{"compound": "rhombohedral ordered In0.5Ga0.5S", "space_group": "#160", "system": "nanosheet, number of layers: 3", "method": "PBE+D3(BJ)", "calculated Eg [eV]": 1.08}
{"compound": "tetragonal RuCoAl2", "space_group": "#123", "method": "MACE-MPA-0 (machine-learned potential)", "mean atomic volume [Å3/atom]": 12.7}
{"compound": "orthorhombic Cs3Rb2Ca2As3", "space_group": "#44", "method": "GGA-PBE", "bulk modulus B0 [GPa]": 17}
{"compound": "rhombohedral ZnSiN2(11-20)", "space_group": "#160", "system": "9.2 Å slab", "method": "HSE06@PBE", "electron affinity [eV]": 3.82}
{"compound": "NbMoReS6", "system": "neutral S vacancy (next to 2 Nb and 1 Re) in a sheet, 27-atom cell", "method": "GGA-PBE", "electron affinity [eV]": 4.76}
{"compound": "monoclinic HfTa4C5", "space_group": "#12", "method": "GGA-PBEsol", "mean atomic volume [Å3/atom]": 11.2}
{"compound": "orthorhombic Hf3Zr3Si2O16", "space_group": "#22", "method": "GGA-PBEsol", "mean atomic volume [Å3/atom]": 10.4}
{"compound": "HfPd2", "space_group": "I4/mmm", "system": "Pt substituting for Pd, 1 in 18", "method": "MACE-MPA-0 (machine-learned potential)", "substitution energy [eV]": -0.53}
{"compound": "rhombohedral MgSiO3(11-20)", "space_group": "#161", "system": "7.3 Å slab", "method": "r2SCAN+rVV10", "remark": "doubtful: it includes the strain energy of another functional's geometry", "γ_surf [J m⁻²]": 1.51}
{"compound": "CsCaCl3", "space_group": "Cmmm", "system": "Cd substituting for Ca, under -1.5% of biaxial strain in the (110) plane (on the ordered crystal's own axes), 1 in 6", "method": "GGA-PBE", "substitution energy [eV]": 4.04}
{"compound": "trigonal MgZn5O6", "space_group": "#157", "method": "SevenNet-l3i5 (machine-learned potential)", "polycrystalline transverse sound velocity [km s⁻¹]": 2.832, "θD^el [K]": 410.2}
{"compound": "monoclinic ordered Zr0.5Ti0.5O2(010)", "space_group": "#7", "system": "14.9 Å slab", "method": "GGA-PBEsol", "ionization energy [eV]": 7.17}
{"compound": "HfZr2TiN4", "space_group": "R3m", "method": "revPBE", "remark": "doubtful: it includes the strain energy of another functional's geometry", "E_f [eV atom⁻¹]": -1.77}
{"compound": "Ge8S2Se3Te3", "space_group": "Pm", "system": "neutral Te interstitial, 32-atom cell", "method": "r2SCAN+rVV10", "calculated largest gap near EF [eV]": 0.646, "calculated energy separation between the highest filled and lowest empty states [eV]": 0.646}
{"compound": "NbWS4", "system": "nanosheet", "method": "DFT-LDA", "E_f [eV atom⁻¹]": -1.07}
{"compound": "Pd4S", "space_group": "P-421c", "method": "r²SCAN", "length of lattice vector a [Å]": 5.153, "lattice constant c [Å]": 5.627, "ρ_calc [g/cm3]": 10.17, "mean nearest-neighbour distance [Å]": 2.344, "smallest interatomic separation [Å]": 2.344, "experiment": "a = 5.115, c = 5.59 Å (tetragonal, Pd4Se type), density 10.27 g/cm³ (single crystal, 298 K)"}
{"compound": "H2InCrO4", "space_group": "Pm", "system": "Sn substituting for In, 1 in 4", "method": "GGA-PBE", "substitution energy [eV]": 1.25}
{"compound": "LiCaP", "space_group": "P-62m", "method": "GGA-PBEsol", "E_f [eV atom⁻¹]": -1.07}
{"compound": "hexagonal CoNi", "space_group": "#187", "method": "MEAM (force field)", "mean atomic volume [Å3/atom]": 11.0}
{"compound": "MoP", "system": "(11-20) film, about 10 Å thick, with N for the outermost P", "method": "GGA-PBEsol", "DOS within ~0.2 eV of EF [states/eV per atom]": 0.746}
{"compound": "alpha-cristobalite SiO2(100)", "space_group": "#96", "system": "7.6 Å slab", "method": "r2SCAN+D3(BJ)", "ionization energy [eV]": 8.47, "experiment": "SiO2 (amorphous): ionisation energy 9.4 eV"}
{"compound": "MgZnO2", "space_group": "Pmc21", "system": "(010) surface, 17.0 Å film", "method": "GGA-PBE", "mean nearest-neighbour distance [Å]": 1.957, "film thickness (nucleus to nucleus) [Å]": 15.03, "smallest interatomic separation [Å]": 1.856}
{"compound": "α-SnO", "system": "nanosheet, number of layers: 3", "method": "optB88-vdW", "electron affinity [eV]": 3.45, "experiment": "SnO (P4/nmm): electron affinity 3.8 eV (printed film about 4 nm thick, UPS)"}
{"compound": "TaMoS4", "space_group": "P-6m2", "method": "PBE+D3(BJ)", "length of lattice vector a [Å]": 3.228, "lattice constant c [Å]": 11.99}